First-principles data

amorphous InGaZnO4 of low density (5.53 g/cm³), O atom (neighbours Zn at 1.96 Å (which has 4 O), In at 2.08 Å (4 O), In at 2.13 Å (5 O), In at 2.46 Å (5 O); 2.51 Å from the defect) at an O vacancy (charge +2; the missing O was bonded to 1 In, 1 Ga and 1 Zn; nearest metals Ga at 2.0 Å, Zn at 2.1 Å, In at 2.3 Å, Ga at 2.6 Å and Ga at 3.3 Å), 1 eV broadening, energy scale calibrated to ZnO's measured peak by LAK with a full core hole on r2SCAN geometries (remark: not checked against measurements; a learned potential made the glass; includes a lasting rearrangement of the glass) → O K-edge absorption cross section at the 1st of 3 peaks 0.91 Mb, O K-edge XANES peak height (absolute cross section, 2nd of 3 peaks) 0.74 Mb, maximum cross-section of the 3rd of 3 peaks in the O K-edge absorption spectrum 0.40 Mb
non-crystalline Ga2O3, O atom (neighbours Ga at 1.83 Å (which has 4 O), Ga at 1.88 Å (4 O), Ga at 2.01 Å (5 O)), undefected host, quenched structure no. 4, broadening width 1 eV, energies corrected to reproduce the experimental peak in ZnO by r2SCAN with a full core hole (remark: not checked against measurements; a learned potential made the glass) → O K-edge absorption cross section at the 1st of 3 peaks 1.52 Mb, O K-edge XANES peak height (absolute cross section, 2nd of 3 peaks) 0.85 Mb, maximum cross-section of the 3rd of 3 peaks in the O K-edge absorption spectrum 0.58 Mb
amorphous In-Ga-Zn oxide (In:Ga:Zn = 1:2:1), O atom (neighbours Ga at 1.83 Å (which has 4 O), Ga at 1.90 Å (4 O), Zn at 2.08 Å (4 O); 2.48 Å from the defect) at an O vacancy (charge +2; the missing O was bonded to 1 In, 2 Ga and 1 Zn; nearest metals Ga at 2.4 Å, Zn at 2.5 Å, In at 2.5 Å, Ga at 2.8 Å and Ga at 3.6 Å), 1 eV broadening, energy scale calibrated to ZnO's measured peak by r2SCAN with a full core hole (remark: not checked against measurements; a learned potential made the glass) → O K-edge absorption cross section at the 1st of 2 peaks 1.13 Mb, O K-edge XANES peak height (absolute cross section, 2nd of 2 peaks) 0.33 Mb
a-InGaO (In:Ga = 3:1), mean spectrum of 32 random O atoms, free of defects, 1 eV spectral broadening, measured ZnO peak used as the energy calibration standard by r2SCAN with half a core hole (remark: not checked against measurements; a learned potential made the glass) → O K-edge absorption cross section at the 1st of 2 peaks 0.96 Mb, O K-edge XANES peak height (absolute cross section, 2nd of 2 peaks) 0.88 Mb
a-InZnO (In:Zn = 1:3), O atom (neighbours Zn at 2.00 Å (which has 4 O), Zn at 2.02 Å (4 O), Zn at 2.13 Å (4 O), In at 2.16 Å (5 O)), undefected host, quenched structure no. 1, broadening width 1 eV, energies corrected to reproduce the experimental peak in ZnO by LAK with a full core hole on r2SCAN geometries (remark: not checked against measurements; a learned potential made the glass) → O K-edge absorption cross section at the 1st of 3 peaks 0.94 Mb, O K-edge XANES peak height (absolute cross section, 2nd of 3 peaks) 1.05 Mb, maximum cross-section of the 3rd of 3 peaks in the O K-edge absorption spectrum 0.83 Mb
amorphous In-Ga-Zn-O (In:Ga:Zn = 4:2:3), O atom (neighbours In at 2.04 Å (which has 5 O), In at 2.08 Å (5 O), In at 2.15 Å (6 O)), quenched structure 3 without defects, reorganized into a lower-energy form, spectrum broadened by 1 eV, energy scale aligned using the measured ZnO peak by LAK with a full core hole on r2SCAN geometries (remark: not checked against measurements; a learned potential made the glass) → O K-edge absorption cross section at the 1st of 2 peaks 0.93 Mb, O K-edge XANES peak height (absolute cross section, 2nd of 2 peaks) 0.76 Mb
amorphous In-Ga-Zn-O (In:Ga:Zn = 1:1:2), O atom (neighbours Ga at 1.89 Å (which has 4 O), Zn at 1.99 Å (4 O), In at 2.07 Å (5 O), Zn at 2.29 Å (5 O)), undefected host, quenched structure no. 1, broadening width 1 eV, energies corrected to reproduce the experimental peak in ZnO by r2SCAN with half a core hole (remark: not checked against measurements; a learned potential made the glass) → O K-edge absorption cross section at the 1st of 4 peaks 0.64 Mb, O K-edge XANES peak height (absolute cross section, 2nd of 4 peaks) 1.25 Mb, maximum cross-section of the 3rd of 4 peaks in the O K-edge absorption spectrum 1.13 Mb, maximum cross-section of the 4th of 4 peaks in the O K-edge absorption spectrum 0.72 Mb
amorphous In-Ga-Zn-O (In:Ga:Zn = 1:3:2), O atom (neighbours Ga at 1.85 Å (which has 4 O), Ga at 1.86 Å (4 O), In at 2.30 Å (6 O); 2.38 Å from the defect) at an O vacancy (charge 0; the missing O was bonded to 1 In and 3 Ga; nearest metals Ga at 1.4 Å, Ga at 1.5 Å, Ga at 2.4 Å, In at 2.4 Å and Ga at 3.2 Å), broadening = 1 eV, energy calibrated to expt. ZnO peak by r2SCAN with half a core hole (remark: not checked against measurements; a learned potential made the glass) → O K-edge absorption cross section at the 1st of 3 peaks 1.26 Mb, O K-edge XANES peak height (absolute cross section, 2nd of 3 peaks) 0.96 Mb, maximum cross-section of the 3rd of 3 peaks in the O K-edge absorption spectrum 0.42 Mb
amorphous In-Ga-Zn-O (In:Ga:Zn = 3:1:2), O atom (neighbours Ga at 1.88 Å (which has 4 O), Zn at 1.90 Å (4 O), Zn at 1.95 Å (4 O), Zn at 2.10 Å (4 O)), undefected host, quenched structure no. 4, broadening width 1 eV, energies corrected to reproduce the experimental peak in ZnO by r2SCAN with half a core hole (remark: not checked against measurements; a learned potential made the glass) → O K-edge absorption cross section at the 1st of 2 peaks 1.51 Mb, O K-edge XANES peak height (absolute cross section, 2nd of 2 peaks) 0.48 Mb
non-crystalline In2O3, mean spectrum of 8 random O atoms, undefected host, quenched structure no. 3, broadening width 1 eV, energies corrected to reproduce the experimental peak in ZnO by r2SCAN with a full core hole (remark: not checked against measurements; a learned potential made the glass) → O K-edge absorption cross section at the 1st of 2 peaks 1.00 Mb, O K-edge XANES peak height (absolute cross section, 2nd of 2 peaks) 0.67 Mb
amorphous In-Ga-Zn oxide (In:Ga:Zn = 3:1:1), O atom (neighbours Ga at 2.05 Å (which has 5 O), Zn at 2.05 Å (4 O), In at 2.11 Å (5 O), In at 2.12 Å (5 O)), defect-free, quenched sample 3, 1 eV broadening, energy scale calibrated to ZnO's measured peak by r2SCAN with half a core hole (remark: not checked against measurements; a learned potential made the glass) → O K-edge absorption cross section at the 1st of 3 peaks 0.93 Mb, O K-edge XANES peak height (absolute cross section, 2nd of 3 peaks) 1.12 Mb, maximum cross-section of the 3rd of 3 peaks in the O K-edge absorption spectrum 0.39 Mb
a-InZnO (In:Zn = 1:1), O atom (neighbours Zn at 1.92 Å (which has 4 O), In at 2.15 Å (6 O), In at 2.18 Å (6 O), In at 2.26 Å (6 O)), undefected host, quenched structure no. 4, broadening width 1 eV, energies corrected to reproduce the experimental peak in ZnO by r2SCAN with half a core hole (remark: not checked against measurements; a learned potential made the glass) → O K-edge absorption cross section at the 1st of 3 peaks 1.05 Mb, O K-edge XANES peak height (absolute cross section, 2nd of 3 peaks) 0.80 Mb, maximum cross-section of the 3rd of 3 peaks in the O K-edge absorption spectrum 0.77 Mb
amorphous In-Ga-Zn-O (In:Ga:Zn = 1:3:6), O atom (of a hydroxyl; neighbours Zn at 1.94 Å (which has 3 O), Zn at 2.01 Å (4 O), Zn at 2.15 Å (4 O); H at 0.994 Å; 0.99 Å from the defect) at interstitial H (charge +1; as a hydroxyl; nearest metals Zn at 2.4 Å, Zn at 2.5 Å, Zn at 2.5 Å, Zn at 2.6 Å and Ga at 2.8 Å), broadening = 1 eV, energy calibrated to expt. ZnO peak by r2SCAN with half a core hole (remark: not checked against measurements; a learned potential made the glass) → O K-edge absorption cross section at the 1st of 2 peaks 0.87 Mb, O K-edge XANES peak height (absolute cross section, 2nd of 2 peaks) 1.69 Mb
amorphous In-Ga-Zn-O (In:Ga:Zn = 4:1:1), O atom (of a hydroxyl; neighbours In at 2.22 Å (which has 6 O), In at 2.28 Å (5 O), In at 2.30 Å (5 O); H at 1.007 Å; 1.01 Å from the defect) at interstitial H (charge +1; as a hydroxyl; nearest metals In at 2.7 Å, Ga at 2.7 Å, In at 2.7 Å, In at 2.8 Å and In at 2.9 Å), broadening = 1 eV, energy calibrated to expt. ZnO peak by r2SCAN with a full core hole (remark: not checked against measurements; a learned potential made the glass) → O K-edge absorption cross section at the 1st of 2 peaks 0.91 Mb, O K-edge XANES peak height (absolute cross section, 2nd of 2 peaks) 1.12 Mb
amorphous In-Ga-Zn-O (In:Ga:Zn = 5:1:3), O atom (neighbours Zn at 2.08 Å (which has 4 O), In at 2.14 Å (5 O), In at 2.15 Å (5 O), In at 2.28 Å (6 O); 2.69 Å from the defect) at an O vacancy (charge 0; the missing O was bonded to 2 In and 2 Zn; nearest metals In at 1.4 Å, Zn at 1.8 Å, Zn at 2.6 Å, In at 2.6 Å and Zn at 3.1 Å), broadening = 1 eV, energy calibrated to expt. ZnO peak by r2SCAN with a full core hole (remark: not checked against measurements; a learned potential made the glass) → O K-edge absorption cross section at the 1st of 3 peaks 0.81 Mb, O K-edge XANES peak height (absolute cross section, 2nd of 3 peaks) 0.91 Mb, maximum cross-section of the 3rd of 3 peaks in the O K-edge absorption spectrum 0.62 Mb
amorphous In-Ga-Zn-O (In:Ga:Zn = 5:1:6), O atom (neighbours Zn at 1.98 Å (which has 5 O), Zn at 1.99 Å (5 O), Zn at 2.00 Å (5 O), In at 2.12 Å (5 O)), undefected host, quenched structure no. 4, broadening width 1 eV, energies corrected to reproduce the experimental peak in ZnO by LAK with a full core hole on r2SCAN geometries (remark: not checked against measurements; a learned potential made the glass) → O K-edge absorption cross section at the 1st of 3 peaks 1.14 Mb, O K-edge XANES peak height (absolute cross section, 2nd of 3 peaks) 0.46 Mb, maximum cross-section of the 3rd of 3 peaks in the O K-edge absorption spectrum 0.49 Mb
amorphous In-Ga-Zn-O (In:Ga:Zn = 2:1:2), O atom (neighbours Zn at 1.93 Å (which has 4 O), In at 2.07 Å (4 O), Zn at 2.14 Å (5 O), In at 2.55 Å (5 O)), quenched structure 1 without defects, reorganized into a lower-energy form, spectrum broadened by 1 eV, energy scale aligned using the measured ZnO peak by LAK with a full core hole on r2SCAN geometries (remark: not checked against measurements; a learned potential made the glass) → O K-edge absorption cross section at the 1st of 3 peaks 0.98 Mb, O K-edge XANES peak height (absolute cross section, 2nd of 3 peaks) 0.81 Mb, maximum cross-section of the 3rd of 3 peaks in the O K-edge absorption spectrum 0.34 Mb
amorphous In-Ga-Zn-O (In:Ga:Zn = 10:1:1), O atom (neighbours In at 2.01 Å (which has 5 O), Ga at 2.04 Å (5 O), In at 2.12 Å (6 O), In at 2.20 Å (5 O)), undefected host, quenched structure no. 3, broadening width 1 eV, energies corrected to reproduce the experimental peak in ZnO by r2SCAN with a full core hole (remark: not checked against measurements; a learned potential made the glass) → O K-edge absorption cross section at the 1st of 2 peaks 0.83 Mb, O K-edge XANES peak height (absolute cross section, 2nd of 2 peaks) 0.93 Mb
amorphous In-Ga-Zn-O (In:Ga:Zn = 2:1:1), O atom (neighbours Ga at 1.86 Å (which has 4 O), Ga at 1.87 Å (4 O), In at 2.12 Å (6 O)), undefected host, quenched structure no. 2, broadening width 1 eV, energies corrected to reproduce the experimental peak in ZnO by r2SCAN with a full core hole (remark: not checked against measurements; a learned potential made the glass) → O K-edge absorption cross section at the 1st of 3 peaks 0.99 Mb, O K-edge XANES peak height (absolute cross section, 2nd of 3 peaks) 1.13 Mb, maximum cross-section of the 3rd of 3 peaks in the O K-edge absorption spectrum 0.39 Mb